Computed values

Formula; Symmetry; Method; Result
C8H6N6NiZn; C2/c, monoclinic; r2SCAN+rVV10; "G-modulus 6.9 GPa; Young's modulus (Y) 18.7 GPa; ν 0.35; ρ 1.81 g/cc; bulk modulus 14.7 GPa; universal anisotropy 5.4"
Cr2Pd8Si; Immm, orthorhombic; DFT (r2SCAN); magnetic moment 0.00 μ_B/atom
PdPt6Cu; Fm-3m, cubic; DFT (r2SCAN); density of states at the Fermi energy including spin-orbit interaction 1.16 per eV per atom
Pb2TeO6; P-31c, trigonal; DFT (r2SCAN); "Bader volume averaged over Pb sites 18.4 Å³; Bader volume averaged over Te sites 8.8 Å³; Bader volume averaged over O sites 15.4 Å³"
Y2C; P63/mmc, hexagonal; DFT (r2SCAN); mean imaginary dielectric constant ε₂ due to interband transitions at wavelengths of 800 to 2500 nm 10
Nb3Al3C; Fd-3m, cubic; DFT (r2SCAN); "unscreened intraband plasma energy 2.68 eV; lowest-energy plasmon 19.00 eV; absorptance averaged over the solar spectrum in the opaque limit 44 %; luminous transmittance of a 10 nm thick film 21 %; mean imaginary dielectric constant ε₂ due to interband transitions at wavelengths of 800 to 2500 nm 38"
LaYCo; Cm, monoclinic; DFT (r2SCAN); stiffness coefficient c46 -0.2 GPa
C12H19NO4; P21, monoclinic; r2SCAN with spin–orbit coupling; "valence-band spin splitting 0.00 meV; conduction-band spin splitting 0.00 meV"
Rb2LaMg3F12; R-3m, rhombohedral; DFT (r2SCAN); "first-neighbor distance r(Mg–F) 1.97 Å; first-neighbor distance r(La–F) 2.44 Å; first-neighbor distance r(Rb–F) 2.70 Å"
Mg2ZrIn5; I4/mmm; DFT (r2SCAN); "plasma frequency ω_p 6.20 eV; rms band velocity at the Fermi level 8.59 ×10⁵ m/s; ρλ 11.6 ×10⁻¹⁶ Ω m²; minimum plasma frequency 5.81 eV; largest principal value of ω_p 6.38 eV; ρλ product along the best axis 11.0 ×10⁻¹⁶ Ω m²"
Co3P6O20; C2221, orthorhombic; hybrid DFT (HSE06); "size of the largest magnetic moment inside any cobalt atomic sphere 3.35 Bohr magnetons; size of the largest magnetic moment inside any oxygen atomic sphere 0.19 Bohr magnetons"
Ni2IrB; Cmcm, orthorhombic; DFT (r2SCAN); "spectral width of the hyperbolic regime 0.00 eV; mean imaginary dielectric constant ε₂ due to interband transitions at wavelengths of 800 to 2500 nm 60"
Ca2Au4Zn3; Cmce, orthorhombic; DFT (r2SCAN); "interband imaginary permittivity ε″ at 0.5 eV 152; interband imaginary permittivity ε″ at 0.75 eV 76; interband imaginary permittivity ε″ at 1 eV 44; interband imaginary permittivity ε″ at 1.25 eV 30; interband imaginary permittivity ε″ at 1.5 eV 23; interband imaginary permittivity ε″ at 2 eV 13"
Ag2PbInCl8; P2/m; r2SCAN+rVV10; "first-neighbor distance r(In–Cl) 2.51 Å; first-neighbor distance r(Ag–Cl) 2.57 Å; first-neighbor distance r(Pb–Cl) 2.80 Å"
NaHgSb; P63mc, hexagonal; r2SCAN+rVV10; "interband imaginary permittivity ε″ at 3 eV 14; interband imaginary permittivity ε″ at 5 eV 6.7"
YbGaGe; P63/mmc; DFT (r2SCAN); "Yb-5d N(E_F) per eV per Yb atom 0.42; Yb-4f N(E_F) per eV per Yb atom 0.49; Ga-4s N(E_F) per eV per Ga atom 0.035; Ga-4p N(E_F) per eV per Ga atom 0.19; Ge-4s N(E_F) per eV per Ge atom 0.014; Ge-4p N(E_F) per eV per Ge atom 0.11"